First-principles data

Q: What does r2SCAN on r2SCAN+rVV10 geometries give for a surface Zr atom (bonded to 6 O, and to S of the adsorbate; 1.2 Å below the adsorbate-free surface's top heavy atom) beside reacted BuSH (split into C4H9S (on Zr) and H (on O)) on hydroxylated monoclinic ZrO2(-111), with 4.5 bridging OH per nm² (coverage 0.75 per nm²) (remark: other products may be lower)?
A: The Q_Bader of Zr (ground state) is 2.62 e and the QTAIM charge of Zr in the presence of the core hole, including the hole's charge is 2.60 e.